Computed values

formula, space group, system, method, calculated band gap [eV]
BaZn₂GeAl, "I4mm, #107", -, vdW-DF3-opt2, 0.0
Sb₄AlNAs₄, "I4̄, #82", same cell size and shape as Sb₄GaNAs₄, AM05, 0.0